First-principles data

amorphous SiO2 surface bearing 4.1 OH groups per nm², reaction [C4H12NSi]* + Mo(PhEt)2 → [C4H12NSi]Mo(PhEt)* + PhEt (Mo(PhEt)2 = bis(ethylbenzene)molybdenum) at a full inhibitor layer of bis(dimethylamino)dimethylsilane (bound by SiMe2(NMe2)2 + H* → SiC4H12N* + C2H7N; 2.1 per nm²), less one molecule per cell,, surface cell area 1.45 nm² by HSE06-D3(BJ)//r2SCAN+rVV10 (remark: not checked against measurements; one patch of a glass that a learned potential made; the reference layer relaxed to a lower form; the slab has a lower form) -> ΔE_r for forming the adsorbed products from the non-interacting reactants 1.08 eV, reaction energy between isolated reactants and isolated products 1.53 eV
dissociation of adsorbed CH3CHCH2N(CH3)CH3 into adsorbed CH3N(CH3)CH2CHCH2 and H on the Ni/Si-terminated NiSi(111) surface by r2SCAN+rVV10//rev-vdW-DF2 (remark: not checked against measurements) -> reaction energy E_rxn, non-interacting separate adsorbates -0.27 eV